compound; space group; case; method; remark; result
ZnCuHfMg; F-43m, no. 216; -; hybrid DFT (HSE06); -; "N(E) within ~0.2 eV of EF 0.323 states/eV per atom; Fermi-surface average of vF 7.915 10⁵ m/s"
AuBa (100) surface; Pnma, no. 62; 8.3 Å film; optB88-vdW; -; N(E) within ~0.2 eV of EF 0.753 states/eV per atom
Cu3Au-type Pt3Mg (111) surface; -; 11.3 Å film; r2SCAN+D3(BJ)+SOC; -; N(E) within ~0.2 eV of EF 0.842 states/eV per atom
Y3Se2S2 (001) surface; C2/m, no. 12; 20.4 Å film; DFT (r2SCAN); -; N(E) within ~0.2 eV of EF 0.271 states/eV per atom
NiIr2O6 (001) surface; P42/mnm, no. 136; 18.5 Å film; BEEF-vdW; -; "N(E) within ~0.2 eV of EF 0.557 states/eV per atom; spin polarization P close to the Fermi level 7.15 %; maximum site-projected spin moment 1.310 μ_B"
Al4Ni5Zr (110) surface; P4/mmm, no. 123; 6.1 Å film; DFT (LDA); -; N(E) within ~0.2 eV of EF 0.625 states/eV per atom
W2TaS4Se2; Cm, no. 8; -; DFT (LDA); -; N(E) within ~0.2 eV of EF 0.336 states/eV per atom
Ti8Si (100) surface; I4/mmm, no. 139; 12.9 Å film; hybrid DFT (HSE06); -; N(E) within ~0.2 eV of EF 0.688 states/eV per atom
Ta3In2Se6; R32; (10-11) surface, 10.1 Å film; hybrid DFT (HSE06); -; N(E) within ~0.2 eV of EF 0.335 states/eV per atom
B2 CoZr (110) surface; -; 6.7 Å film; PBEsol+SOC; not the ground state; "N(E) within ~0.2 eV of EF 0.808 states/eV per atom; maximum site-projected spin moment 0.348 μ_B; max. abs. orbital moment on a single atom 0.020 μ_B"
Bi3Sb2Te2 (100) surface; C2/m, no. 12; 14.4 Å film; DFT (LDA); -; N(E) within ~0.2 eV of EF 0.343 states/eV per atom
NiPtW (110) surface; I4mm, no. 107; 7.7 Å film; DFT (PBEsol); -; N(E) within ~0.2 eV of EF 1.013 states/eV per atom
Ir2TaScCa; I-4m2, no. 119; -; DFT (PBEsol); -; "N(E) within ~0.2 eV of EF 0.699 states/eV per atom; G_Hill 36.07 GPa; E_VRH 99.37 GPa; second-order elastic constant C11 163.7 GPa; second-order elastic constant C12 120.3 GPa; second-order elastic constant C13 110.3 GPa"
Al2Au2MgBa (11-20) surface; P-3m1, no. 164; 4.5 Å film; DFT (r2SCAN); -; N(E) within ~0.2 eV of EF 0.513 states/eV per atom
Cu2Hf; I4/mmm, no. 139; -; DFT (r2SCAN); -; "N(E) within ~0.2 eV of EF 0.469 states/eV per atom; Fermi-surface average of vF 2.873 10⁵ m/s"
Zn5Co2La; -; (010) surface slab, about 7 Å thick (on the ordered crystal's own axes), with Ag for the outermost Zn; hybrid DFT (HSE06); doubtful; N(E) within ~0.2 eV of EF 0.424 states/eV per atom
CuPd2Mg6; P-3m1, no. 164; -; HSE12s; -; N(E) within ~0.2 eV of EF 0.309 states/eV per atom
Rh; -; (0001) surface slab, about 13 Å thick, with Ni for the outermost Rh; hybrid DFT (HSE06); -; "N(E) within ~0.2 eV of EF 0.506 states/eV per atom; spin polarization P close to the Fermi level -37.29 %; maximum site-projected spin moment 1.422 μ_B"
ZnNiIrTa (100) surface; I-4m2, no. 119; 3.9 Å film; DFT (r2SCAN); -; N(E) within ~0.2 eV of EF 0.428 states/eV per atom
Mn2HoSi2; I4/mmm, no. 139; -; DFT (r2SCAN); -; "N(E) within ~0.2 eV of EF 0.633 states/eV per atom; spin polarization P close to the Fermi level -37.90 %; maximum site-projected spin moment 3.804 μ_B"
CuSr2O2ClBr (100) surface; I4mm, no. 107; 3.9 Å film; DFT (r2SCAN); -; N(E) within ~0.2 eV of EF 0.213 states/eV per atom
RhNb8 (110) surface; I4/mmm, no. 139; 6.8 Å film; DFT (LDA); -; N(E) within ~0.2 eV of EF 1.199 states/eV per atom
Ru3Ta (0001) surface; R-3m, no. 166; 8.8 Å film; DFT (PBEsol); -; N(E) within ~0.2 eV of EF 0.899 states/eV per atom
GaPt2Y; P63/mmc, no. 194; -; DFT (PBEsol); -; "N(E) within ~0.2 eV of EF 0.498 states/eV per atom; G_Hill 48.02 GPa; E_VRH 129.8 GPa; second-order elastic constant C11 215.9 GPa; second-order elastic constant C12 144.5 GPa; second-order elastic constant C13 97.69 GPa"
CuRh4 (110) surface; I4/m, no. 87; 12.6 Å film; rev-vdW-DF2; -; N(E) within ~0.2 eV of EF 1.360 states/eV per atom
CuRh4Hf5 (110) surface; P4/mmm, no. 123; 6.9 Å film; optB88-vdW; -; N(E) within ~0.2 eV of EF 0.659 states/eV per atom
AlTi; R-3m, no. 166; -; HISS; -; "N(E) within ~0.2 eV of EF 0.635 states/eV per atom; Fermi-surface average of vF 4.577 10⁵ m/s"
Sc3C; R-3m, no. 166; -; DFT (r2SCAN); -; "N(E) within ~0.2 eV of EF 1.259 states/eV per atom; Fermi-surface average of vF 1.646 10⁵ m/s"
FeCoScGe2 (100) surface; I-4m2, no. 119; 5.8 Å film; DFT (PBEsol); -; "N(E) within ~0.2 eV of EF 0.856 states/eV per atom; spin polarization P close to the Fermi level -15.53 %; maximum site-projected spin moment 1.900 μ_B"
AgSrGe3 (100) surface; I4mm, no. 107; 4.5 Å film; DFT (PBEsol); doubtful; N(E) within ~0.2 eV of EF 0.594 states/eV per atom
Mn2ZnC; R3m; (11-20) surface, 8.4 Å film; DFT (LDA); -; "N(E) within ~0.2 eV of EF 0.758 states/eV per atom; spin polarization P close to the Fermi level 3.95 %; maximum site-projected spin moment 2.700 μ_B"
W2Ti2C3; C2/m, no. 12; -; SOGGA; -; N(E) within ~0.2 eV of EF 0.346 states/eV per atom